[PBEsol] PdNi3Si2 [P4mm, #99]: bulk resistivity at room temperature = 13.3 uOhm cm
[LAK] Ca2AsH [P-3m1, #164]: E_f = -0.69 eV/atom